First-principles data

* low-density amorphous InGaZnO4 (4.75 g/cm³), O atom (bonded to 1 In and 2 Zn; 2.32 Å from the defect) at interstitial H (charge +1; as a hydroxyl; nearest metals Zn at 2.4 Å, Ga at 2.5 Å, Zn at 2.7 Å, Zn at 3.3 Å and Zn at 3.3 Å): HSE06 on r2SCAN geometries (remark: such values missed their lab check; a learned potential made the glass; includes a lasting rearrangement of the glass) ¹⁷O quadrupole coupling constant (C_Q) 4.72 MHz